First-principles data

Task: estimate the DFT (r2SCAN) result for KNa2P (#225).
Answer: computed minimum vertical gap between the valence and conduction bands 1.65 eV

Task: estimate the hybrid DFT (HSE06) result for BiMgO2Cl (#99).
Answer: computed minimum vertical gap between the valence and conduction bands 4.56 eV

Task: estimate the DFT (r2SCAN) result for OsAsTe (#14).
Answer: ΔE vs. competing phases 60 meV atom⁻¹ and E_coh 4.63 eV per atom

Task: estimate the r²SCAN+rVV10 result for lanthanum oxyselenide (La2O2Se) (#139).
Answer: computed minimum vertical gap between the valence and conduction bands 2.99 eV

Q: What does DFT (PBE) give for Ag2MnHfSe4 (#121)?
A: The maximum on-site magnetic moment is 4.13 μ_B, the magnetisation μ0M is 0.00 T and the ferromagnetic stabilization energy relative to the lowest competing magnetic order is -12 meV per magnetic atom.

Task: estimate the DFT (r2SCAN) result for TiNbSi (#139).
Answer: maximum on-site magnetic moment 0.37 μ_B, magnetisation μ0M 0.12 T, spin polarization ratio at the Fermi energy (absolute value) 30 % and ferromagnetic stabilization energy relative to the lowest competing magnetic order -0.1 meV per magnetic atom

Q: What does DFT (r2SCAN) give for tungsten dioxide (WO2) (#31)?
A: The ΔEf is -2.02 eV per atom.
In experiments on WO2 (P21/c), the formation enthalpy is -570 kJ/mol (298 K).

Task: estimate the r²SCAN+rVV10 result for Mn4Rh5Sb (C2/m).
Answer: theoretical density 9.90 g/cm³, ΔE vs. competing phases -2 meV atom⁻¹, E_coh 5.09 eV per atom and total DOS at the Fermi energy 0.34 per eV per atom

Q: What does DFT (PBE) give for Mn2N (P4/nmm)?
A: The cell volume per atom is 9.9 A^3/atom.

Task: estimate the the learned potential PET-MAD (on structures that it relaxed and DFT didn't) result for ordered Cs0.5Li0.5Cl (#115) (ion: Li, by: vacancy).
Answer: MLIP energy barrier for lithium migration via the vacancy mechanism 0.21 eV

Q: What does DFT (r2SCAN) give for Fe3IrN (Pm-3m)?
A: The ΔEf is -0.07 eV per atom.

Q: What does DFT (r2SCAN) give for Fe2RhPd (#139)?
A: The ΔEf is -0.13 eV per atom.